First-principles data

compound, system, theory, remark, segregation energy relative to the most stable site in bulk Ir (negative = favourable) [eV]
Si diffusion along the coincidence interface of Ir(111) with N-terminated TiN(111), "matched at 16:13 surface cells, rotated by 13.9°, TiN strained by 0.8% and 0.8%", DFT-PBEsol, the same calculation in r2SCAN missed its lab check; an idealized interface, -1.34